Calculated properties

[r2SCAN on r2SCAN+rVV10 geometries] amorphous HfO2 with 6.7 OH per nm², surface Hf atom (bonded to 6 O, and to I of the adsorbate; 3.3 Å below the adsorbate-free surface's top heavy atom) beside intact adsorbed EtI, coverage 0.84 per nm² (remark: one small patch, and a learned potential made the glass): Bader atomic charge q(Hf) in the electronic ground state = 2.59 e, QTAIM charge of Hf in the presence of the core hole, including the hole's charge = 2.72 e